{"formula": "Ga4NAs2Sb", "sg": "I-42m", "case": "O substituting for N, 1 in 4", "xc": "HSE06", "remark": "doubtful: it includes the strain energy of another functional's geometry", "substitution energy E_sub [eV]": -1.1}
{"formula": "AlBiS2", "sg": "C2/m, #12", "case": "point defect Pb_Al, 1-in-8 replacement", "xc": "PET-OMAD-S (machine-learned potential)", "substitution energy E_sub [eV]": 3.1}
{"formula": "K2HfPoO6", "sg": "Fm-3m", "case": "Nb substituting for Hf, 1 in 4", "xc": "PBEsol", "substitution energy E_sub [eV]": 0.9}
{"formula": "RhSbSe", "sg": "P213", "case": "Ge substituting for Sb, 1 in 16", "xc": "PET-OMAD-S (machine-learned potential)", "substitution energy E_sub [eV]": 0.3}